First-principles data

Within ωB97M-V without VV10//ωB97X-D3(BJ), gaseous Ru(vtms)(CO)4 (name: tetracarbonyl(vinyltrimethylsilane)ruthenium) (remark: not checked against measurements) is found to have an electronic contribution to the mean static polarizability of 27.0 Å3.
Y on Al's site next to Zn on Al's site in α-Al2O3 (R-3c) (charge 0, spin 1/2, about C1 symmetry, nucleus: Y with 8 O at 2.07 to 3.04 Å, part of the defect, 4.19 Å from the atom with the most spin) was studied in r²SCAN on HSE06 geometries (remark: the isotropic part lacks core polarization), where its ⁸⁹Y isotropic hyperfine coupling constant equals -7.45 MHz and its ⁸⁹Y uniaxial hyperfine constant (A∥ − a_iso)/2 equals -3.05 MHz.
Nb on Zr's site next to Y on Zr's site in monoclinic ZrO2 (P21/c) (charge +1, spin 1/2, about C1 symmetry, nucleus: Zr with 7 O at 2.07 to 2.19 Å, 2.19 Å from the atom with the most spin) was studied in r²SCAN on HSE06 geometries, where its CQ(⁹¹Zr) equals -23.5 MHz and its Voronoi atomic spin population ρ equals -0.016 electrons.
Within DFT-r2SCAN, an O atom (bonded to 2 Ga and 1 Zn; 2.98 Å from the defect) at an O vacancy holding two H (charge +2; as one H on metal and a hydroxyl; the missing O was bonded to 2 Ga and 1 Zn; nearest metals Ga at 1.9 Å, Ga at 1.9 Å, Ga at 3.5 Å, Zn at 3.8 Å and Ga at 3.8 Å) in a-Ga-Zn-O (cation ratio Ga:Zn = 1:1) (remark: not checked against measurements; a learned potential made the glass; includes a lasting rearrangement of the glass; without the cell's charged background, about 0.2 eV higher per unit of positive charge; with the core hole its sign may differ) is found to have an initial-state ΔBE(O 1s) vs. the O mean in the defect-free film of 0.39 eV and an O 1s binding energy shift without final-state effects, relative to the same atom in the absence of the defect of 0.20 eV.
An O atom (bonded to 1 In, 1 Ga and 1 Zn at 1.82 to 2.08 Å) in amorphous InGaZnO_x (In/Ga/Zn molar ratio 2/1/3) (defect-free, melt-quenched sample 4) was studied in LAK on r²SCAN geometries (remark: such values missed their lab check; a learned potential made the glass), where its NQCC C_Q for ¹⁷O equals 4.60 MHz.
The recoil ejection of HfCl2 from the surface of Cl-substituted a-HfO2 that started with 6.7 OH per nm², with 3.3 Cl per nm² replacing OH (whole-group outward normal kick of HfCl2 (shared ligands counted), surface bonds 5 Hf-O + 2 Cl-Hf, Hf depth 3.39 Å below the highest atom, 1.19 nm² cell at 0 K) was studied in RPBE on r²SCAN geometries (remark: not checked against measurements; a learned potential made the glass), where its unrelaxed binding energy of HfCl2 (cost of removal as a neutral unit, all atoms fixed) equals 17.59 eV.
Ga-doped MgZnO2 (Pmc2₁), 6.25% Ga_Mg, 1.3×10²¹ cm⁻³ (ordered alloy supercell, periodic charge-neutral doping, pristine r2SCAN lattice constants, SOC not included) was studied in TASK on r²SCAN geometries (remark: not checked against measurements), where its number of free electrons per dopant atom equals 1.
A loss peak (mostly the O-H stretch of weakly hydrogen-bonded OH bonded to Si; the higher in wavenumber of 2 such) in the infrared difference spectrum (after less before, reacting groups only, field normal to the surface, 20 cm-1 line width) of the step O-H* + GaMe3 → O-GaMe2* + CH4 on α-cristobalite SiO2(101) with 4.9 single silanols per nm² (1.6 nm² cell) was studied in r²SCAN+rVV10 (remark: not checked against measurements; the product may have lower forms), where its IR intensity loss per cell (equivalent single line of the same peak height) equals 8.9 km/mol.
the bond-breaking step that turns adsorbed Hf(NH2)Cl2 into adsorbed Hf(NH)Cl2 plus hydrogen adatom on Hf/N-terminated HfN(100) was studied in harmonic transition-state theory on rev-vdW-DF2 (remark: this method missed its lab check on barriers; the barrier may be too low, as DFT didn't follow the whole path), where its decadic logarithm of the forward rate coefficient in s⁻¹ at 200 °C equals 7.6, its decadic logarithm of the forward rate coefficient in s⁻¹ at 300 °C equals 8.5, its decadic logarithm of the forward rate coefficient in s⁻¹ at 400 °C equals 9.2 and its log10 of the backward rate constant in site⁻¹ s⁻¹ at 300 °C and unit coverages equals 4.3.
Substitutional Hf on the La site in hexagonal lanthanum oxide (#164) (N↑ − N↓ equivalent to 1 μB at q = 0 and 0 μB at q = -1, higher-lying local minimum at q = 0) was studied in DFT-HSE06 (remark: one charge is never the lowest (negative U); such barriers missed their lab check, and real ones can be far lower), where its classical electron capture barrier at charge 0 from the configuration coordinate diagram equals 0.03 eV and its Marcus-theory energy barrier to electron capture, initial charge 0 equals 0.04 eV.
the reaction Al(CH3CH(CH2)CH3)2* + RuF5* → Al(CH3CH(CH2)CH3)2F* + RuF4* on Al-terminated RuAl(100) was studied in RPBE//rev-vdW-DF2 (remark: a lower minimum lies just before the saddle; only an estimate, as no saddle converged), where its activation energy relative to the separately adsorbed reactants equals 0.22 eV.
An O atom (neighbours Ga at 1.85 Å (which has 2 O), Zn at 1.96 Å (4 O), Zn at 2.02 Å (4 O); 3.02 Å from the defect) at an O vacancy holding one H (charge 0; as H on metal; the missing O was bonded to 2 Ga and 1 Zn; nearest metals Zn at 1.7 Å, Ga at 2.1 Å, Ga at 2.5 Å, Ga at 3.0 Å and Ga at 3.2 Å) in a-Ga-Zn-O (cation ratio Ga:Zn = 2:1) was studied in LAK on r²SCAN geometries (remark: not checked against measurements; a learned potential made the glass; it may ionize in a larger cell; this form is never the stable one in HSE06), where its A_iso(¹⁷O) equals -83.0 MHz, its ¹⁷O hyperfine tensor eigenvalue closest to zero equals -68.0 MHz, its ¹⁷O hyperfine principal value (intermediate in magnitude) equals -68.0 MHz and its ¹⁷O HFC tensor principal value of greatest magnitude equals -114 MHz.
*SiHF → *SiF + *H on Mo5Si3(110) (Si-terminated) was studied in harmonic transition-state theory on r²SCAN+rVV10//rev-vdW-DF2 (remark: the same calculation in rev-vdW-DF2 missed its lab check on barriers; the barrier may be too low, as DFT didn't follow the whole path), where its decadic logarithm of the forward rate coefficient in s⁻¹ at 200 °C equals 8.0, its decadic logarithm of the forward rate coefficient in s⁻¹ at 300 °C equals 8.8, its decadic logarithm of the forward rate coefficient in s⁻¹ at 400 °C equals 9.3 and its log10 of the backward rate constant in site⁻¹ s⁻¹ at 300 °C and unit coverages equals 6.7.
A Ga atom (bonded to 4 O at 1.84 to 1.92 Å) in amorphous InGaZnO_x (In/Ga/Zn molar ratio 1/4/1) (defect-free, melt-quenched sample 5) was studied in r²SCAN with semicore states (remark: such values missed their lab check; a learned potential made the glass), where its ⁷¹Ga quadrupole coupling constant (C_Q) equals 25.2 MHz.
An O atom (bonded to 3 Ga; 3.35 Å from the defect) at interstitial H (charge -1; as a hydroxyl; nearest metals Ga at 2.3 Å, Ga at 2.3 Å, Zn at 3.0 Å, Ga at 3.0 Å and Ga at 3.1 Å) in a-Ga-Zn-O (cation ratio Ga:Zn = 5:1) was studied in LAK on r²SCAN geometries (remark: such values missed their lab check; a learned potential made the glass; the structure isn't a minimum in HSE06; metals trap two of the electrons), where its NQCC C_Q for ¹⁷O equals 4.76 MHz.
Within DFT-r2SCAN, InP (P63mc) (wurtzite structure, in shear on (0001) along [1-100], other stresses relaxed) is found to have a shear stress (true) at 1.4% applied shear strain of 0.39 GPa, a shear stress (true) at 3.5% applied shear strain of 0.98 GPa, a shear stress (true) at 7% applied shear strain of 1.93 GPa, a shear stress (true) at 10.5% applied shear strain of 2.83 GPa, a shear stress (true) at 14% applied shear strain of 3.63 GPa and a shear stress (true) at 17.5% applied shear strain of 4.32 GPa.
Sc/Mo co-substituted HfO2 (monoclinic, P21/c) with cation fractions of 12.5% and 6.25%, respectively (cell and ions relaxed to zero stress, single Hf26Sc4Mo2O64 SQS cell) was studied in DFT-HSE06, where its direction-averaged clamped-strain static permittivity equals 18.8, its lowest principal clamped static permittivity ε^S equals 15.1, its second-largest principal static permittivity at constant strain equals 19.4 and its ε_max^S (static, largest principal value) equals 22.0.
an As vacancy near the interface of pseudomorphic In0.5Ga0.5P on GaAs(001) (2.1 Å into the GaAs from interface 1, at a site bonded to 4 Ga) was studied in DFT-HSE06 (remark: one site in one model; this method missed its lab check), where its isotropic 69Ga hyperfine parameter at the most spin-polarized atom in charge state +2 equals 231.8 MHz.
Within DFT-r2SCAN, substitutional Tc on the Ti site in rutile (titanium dioxide) (q = +3) (remark: such values missed their lab check, which had only other elements) is found to have an initial-state contribution to the Ti 2p XPS binding-energy shift from the pristine crystal, averaged over 2 atoms 3.1 Å from the defect centre of 0.06 eV and a Ti 2p XPS binding energy shift from the pristine host (initial-state approximation, one atom 3.6 Å away from the defect center) of -0.18 eV.
Within r²SCAN+rVV10//rev-vdW-DF2, adsorbed cyclo[C(CH2)CHCHCHCH] on Si-terminated ZrSi2(021) (lattice setting c < a < b) (remark: the same calculation in rev-vdW-DF2 missed its lab check) is found to have an E_ads (negative if bound) of -2.60 eV and a reaction energy of formation from gaseous CH4 and gaseous H2 of 6.24 eV.
Within DFT-r2SCAN, Mo_i diffusion in rutile germanium dioxide (path: the lowest for long-range travel along one line, charge +2) (remark: a rival form or path lies close; the supercell may bias an open shell's anisotropy; not checked against measurements) is found to have a biaxial strain sensitivity of the activation energy for migration, (001) plane, tension positive of -80 meV/%, a (∂Em/∂ε)_min over orientations, uniaxial stress along [100], tension positive of -62 meV/% and an upper limit over orientations of the slope of hopping barrier versus tensile strain, uniaxial loading along [100] of 19 meV/%.
Within r²SCAN+rVV10 with PBEsol's Born charges and ε∞, rutile TiO2 with 2 In for Ti and 2 interstitial H in 8 formula units (lowest arrangement found, stress-free, space group Pm, the ideal rutile cell's axes a ≤ b, single domain at 0 K and fixed strain) (remark: this method missed its lab check; another form of the cell is lower in this method; the cell is polar, so this may be a frozen ferroelectric's response; undoped rutile TiO2 comes out much too soft) is found to have a ⟨εs⟩ of 64.5, a static k-value in the a direction of 70.3, a static dielectric tensor component εbb of 73.5 and a static dielectric tensor component εcc of 49.6.
Within DD-RSH-CAM, substitutional Cu on the Ti site in tetragonal perovskite barium titanate (remark: the perfect host is probably unstable at 0 K) is found to have a shortest Cu–O bond length, q = +1 of 1.93 Å, an off-center displacement of Cu (charge state +1) of 0.51 Å, a shortest Cu–O bond length, q = 0 of 1.99 Å and an off-center displacement of Cu (charge state 0) of 0.21 Å.
Within r²SCAN+rVV10, tetragonal (P42/nmc) HfO2 with Y on 6.25% of the cation sites and compensating vacancies on 1.56% of the O sites, with the dopants filling adjacent cation planes in turn, normal to the polar phase's b axis (stress-free, Hf30Y2O63 cell) (remark: the tetragonal cell is distorted, and is tetragonal only on average; the cell is held, and may deform if free) is found to have an effective frequency of the polar lattice vibrations of 144 1/cm.